{"formula": "Y3SbP2", "sg": "Immm", "xc": "PBEsol", "mean distance from P to its 6 nearest neighbours [Å]": 2.849}
{"formula": "HfNi4AsP", "sg": "Cmmm", "xc": "r²SCAN", "mean distance from P to its 6 nearest neighbours [Å]": 2.238}
{"formula": "Ta3Nb3PN5", "sg": "C2", "xc": "PBEsol", "mean distance from P to its 6 nearest neighbours [Å]": 2.359, "mean distance from N to its 6 nearest neighbours [Å]": 2.262}
{"formula": "Ta2Nb2As4SbP3", "sg": "Cm", "xc": "PBEsol", "mean distance from P to its 6 nearest neighbours [Å]": 2.682, "mean distance from Sb to its 6 nearest neighbours [Å]": 2.749}